Simulation summary

An Al substitutional on Hf in polar orthorhombic hafnium oxide in Pca21, #29 (charge 0, spin 1/2, about C1 symmetry, nucleus: O with 1 Al at 1.98 Å and 2 Hf at 2.04 to 2.15 Å, 2.45 Å from the atom with the most spin) was studied in HSE06 (remark: a lower, rearranged state exists; the electron may be partly the host's own), where its principal ¹⁷O hyperfine value (smallest in size) equals -2.24 MHz, its principal ¹⁷O hyperfine value (middle in size) equals -2.64 MHz, its principal ¹⁷O hyperfine value (largest in size) equals -56.1 MHz and its core-polarization part of the isotropic ¹⁷O hyperfine coupling equals 15.0 MHz. Interstitial H in theta-alumina (charge 0, spin 1/2, about Cs symmetry, nucleus: O with 3 Al at 1.77 to 1.87 Å, 2.21 Å from the atom with the most spin, mean of 2 alike) was studied in HSE06 (remark: this charge is never the stable one), where its principal ¹⁷O hyperfine value (smallest in size) equals -31.2 MHz, its principal ¹⁷O hyperfine value (middle in size) equals -31.3 MHz, its principal ¹⁷O hyperfine value (largest in size) equals -53.2 MHz and its core-polarization part of the isotropic ¹⁷O hyperfine coupling equals 5.21 MHz. A Pt substitutional on Si in low quartz (silica) (charge 0, spin 1, about C2 symmetry, nucleus: O with 1 Si at 1.62 Å and 1 Pt at 1.87 Å, 1.87 Å from the atom with the most spin, mean of 2 alike) was studied in HSE06, where its principal ¹⁷O hyperfine value (smallest in size) equals 4.62 MHz, its principal ¹⁷O hyperfine value (middle in size) equals 8.01 MHz, its principal ¹⁷O hyperfine value (largest in size) equals -48.2 MHz and its core-polarization part of the isotropic ¹⁷O hyperfine coupling equals 15.8 MHz.